- V3Se4 (C2/m): LDA magnetization M 0.2 μB per atom
- HfNbV2O8 (C2/m), on the lattice of HfNbIr2O8: PBE magnetization M 0.2 μB per atom
- BiRuLa2O6 (R3), pressure: 2.5 GPa: HSE06 magnetization M 0.1 μB per atom
- BaY2FeO5 (Immm): PBEsol magnetization M 0.3 μB per atom
- PtPdNi2 (Pmmm): LDA magnetization M 0.5 μB per atom
- CrAsBr (P-6m2), with the lattice vectors of MoAsBr: RPBE magnetization M 0.8 μB per atom
- KMnZr2F11 (P-1): r2SCAN magnetization M 0.3 μB per atom
- FeCoB2 (P21/m), +3% uniaxial deformation along [001]: revPBE magnetization M 0.3 μB per atom
- VPt3 (Pm-3m): PBEsol magnetization M 0.3 μB per atom; vs observed: saturation moment per atom = 0.0253 μB (Cu3Au type, atomically ordered)
- RbCoGaF6 (Imma): r2SCAN magnetization M 0.0 μB per atom
- Pd5Co3Ni2 (Cmmm), with the lattice vectors of Fe5Co3Ni2: revPBE magnetization M 0.8 μB per atom
- LiFeSbO4 (Pnma): PBEsol (remark: not the ground state) magnetization M 0.6 μB per atom
- MnCoSb2As2 (Pm), pressure: 4 GPa: PBEsol magnetization M 0.1 μB per atom
- PdNi (R-3m): LDA magnetization M 0.5 μB per atom
- MnSbSe2I (C2/m), +1.5% isotropic strain within the (001) plane: PBE magnetization M 1.0 μB per atom
- Fe3CoTe4 (P-4m2), +1.5% isotropic strain within the (001) plane: rev-vdW-DF2 magnetization M 0.6 μB per atom